wurtzite GaN co-doped with Zn (16.7% of cation sites) and Ta (8.33% of cation sites), stress-free, Ga36Zn8Ta4N48 SQS supercell, one configuration
functional: DFT-LDA
remark: not checked against measurements
static k value perpendicular to the c-axis at fixed strain: 10.82
ε33^S (static): 12.12

wurtzite AlN with In on 8.33% of the cation sites and La on 8.33% of the cation sites, stress-free, one quasi-random Al40In4La4N48 cell
functional: DFT-LDA
static k value perpendicular to the c-axis at fixed strain: 10.26
ε33^S (static): 11.94

wurtzite AlN with Sc on 41.7% of the cation sites, (0001) film at -1% biaxial strain, one quasi-random Al28Sc20N48 cell
functional: DFT-LDA
remark: not checked against measurements
static k value perpendicular to the c-axis at fixed strain: 10.08
ε33^S (static): 14.27

wurtzite AlN with Ga on 12.5% of the cation sites and Lu on 12.5% of the cation sites, stress-free, one quasi-random Al36Ga6Lu6N48 cell
functional: HSE06 hybrid DFT
static k value perpendicular to the c-axis at fixed strain: 8.55
ε33^S (static): 10.29

wurtzite Al0.67Sc0.33N with Y on 8.33% of the cation sites, (0001) film at +2% biaxial strain, one quasi-random Al28Sc16Y4N48 cell
functional: GGA-PBEsol
remark: not checked against measurements
static k value perpendicular to the c-axis at fixed strain: 10.93
ε33^S (static): 17.81

wurtzite GaN with Ca on 16.7% of the cation sites and Nb on 8.33% of the cation sites, stress-free, one quasi-random Ga36Ca8Nb4N48 cell
functional: HSE06 hybrid DFT
remark: not checked against measurements
static k value perpendicular to the c-axis at fixed strain: 11.00
ε33^S (static): 12.70

w-AlN with 6.25% Zr and 2.08% compensating vacancies on the cation sublattice, (0001) film, -3% biaxial strain, one Al44Zr3N48 SQS
functional: r²SCAN+rVV10
remark: not checked against measurements
static k value perpendicular to the c-axis at fixed strain: 8.05
ε33^S (static): 10.92

wurtzite AlN co-doped with Mg (33.3% of cation sites) and V (16.7% of cation sites), stress-free, Al24Mg16V8N48 SQS supercell, one configuration
functional: r2SCAN meta-GGA
static k value perpendicular to the c-axis at fixed strain: 11.07
ε33^S (static): 13.56

wurtzite GaN alloyed with Yb at 8.33% of the cation sites, stress-free, Ga44Yb4N48 SQS supercell, one configuration
functional: GGA-PBEsol
remark: not checked against measurements
static k value perpendicular to the c-axis at fixed strain: 10.44
ε33^S (static): 11.87

wurtzite AlN co-doped with Be (8.33% of cation sites) and Sn (8.33% of cation sites), stress-free, Al40Be4Sn4N48 SQS supercell, one configuration
functional: r2SCAN meta-GGA
static k value perpendicular to the c-axis at fixed strain: 8.62
ε33^S (static): 10.36

wurtzite GaN co-doped with Mg (4.17% of cation sites) and Si (4.17% of cation sites), stress-free, Ga44Mg2Si2N48 SQS supercell, one configuration
functional: DFT-LDA
remark: not checked against measurements
static k value perpendicular to the c-axis at fixed strain: 9.69
ε33^S (static): 10.66

wurtzite ZnO co-doped with Li (4.17% of cation sites) and Y (4.17% of cation sites), stress-free, Zn44Li2Y2O48 SQS supercell, one configuration
functional: DFT-LDA
remark: not checked against measurements
static k value perpendicular to the c-axis at fixed strain: 9.19
ε33^S (static): 10.45

wurtzite Ga0.75Sc0.25N with oxygen substituted on 12.5% of anion sites and a compensating cation-vacancy concentration of 4.17% of cation sites, stress-free, Ga34Sc12N42O6 SQS supercell, one configuration
functional: GGA-PBEsol
remark: not checked against measurements
static k value perpendicular to the c-axis at fixed strain: 10.49
ε33^S (static): 12.94

wurtzite AlN with In on 25% of the cation sites, with the dopants confined to every second basal plane, stress-free, Al36In12N48 cell
functional: r²SCAN+rVV10
static k value perpendicular to the c-axis at fixed strain: 8.82
ε33^S (static): 9.74

wurtzite ZnO with Sr on 16.7% of the cation sites, stress-free, one quasi-random Zn40Sr8O48 cell
functional: HSE06 hybrid DFT
remark: not checked against measurements
static k value perpendicular to the c-axis at fixed strain: 8.59
ε33^S (static): 9.93

wurtzite AlN alloyed with B at 8.33% of the cation sites, (0001) film, +1% biaxial strain, one Al44B4N48 SQS
functional: r²SCAN+rVV10
remark: not checked against measurements
static k value perpendicular to the c-axis at fixed strain: 8.40
ε33^S (static): 9.76

wurtzite GaN with Sr on 8.33% of the cation sites and Si on 8.33% of the cation sites, stress-free, one quasi-random Ga40Sr4Si4N48 cell
functional: GGA-PBEsol
remark: not checked against measurements
static k value perpendicular to the c-axis at fixed strain: 11.12
ε33^S (static): 12.94

wurtzite GaN co-doped with Mg (25% of cation sites) and Si (25% of cation sites), stress-free, Ga24Mg12Si12N48 SQS supercell, one configuration
functional: HSE06 hybrid DFT
remark: not checked against measurements
static k value perpendicular to the c-axis at fixed strain: 9.20
ε33^S (static): 10.04

wurtzite GaN co-doped with Ca (25% of cation sites) and Si (25% of cation sites), stress-free, Ga24Ca12Si12N48 SQS supercell, one configuration
functional: r²SCAN+rVV10
remark: not checked against measurements
static k value perpendicular to the c-axis at fixed strain: 11.07
ε33^S (static): 11.91

wurtzite GaN, (0001) film at +2% biaxial strain
functional: GGA-PBEsol
remark: not checked against measurements
static k value perpendicular to the c-axis at fixed strain: 10.81
ε33^S (static): 11.48

wurtzite GaN with substitutional Mg (4.17% of cations) and substitutional O (4.17% of anions), stress-free, Ga46Mg2N46O2 SQS supercell, one configuration
functional: r2SCAN meta-GGA
remark: not checked against measurements
static k value perpendicular to the c-axis at fixed strain: 9.54
ε33^S (static): 10.67

wurtzite GaN alloyed with Sb at 25% of the cation sites, stress-free, Ga36Sb12N48 SQS supercell, one configuration
functional: HSE06 hybrid DFT
remark: not checked against measurements
static k value perpendicular to the c-axis at fixed strain: 20.48
ε33^S (static): 17.27

wurtzite GaN with Mg on 12.5% of the cation sites and Ti on 12.5% of the cation sites, stress-free, one quasi-random Ga36Mg6Ti6N48 cell
functional: DFT-LDA
remark: not checked against measurements
static k value perpendicular to the c-axis at fixed strain: 10.85
ε33^S (static): 12.71

wurtzite Ga0.75Sc0.25N alloyed with B at 4.17% of the cation sites, stress-free, Ga34Sc12B2N48 SQS supercell, one configuration
functional: r2SCAN meta-GGA
remark: not checked against measurements
static k value perpendicular to the c-axis at fixed strain: 10.70
ε33^S (static): 13.19